Task: estimate the r²SCAN result for VNb3N4 (R-3m) (at 16 GPa).
Answer: D(E) averaged from about 0.2 eV below to about 0.2 eV above E_F 0.553 states/eV per atom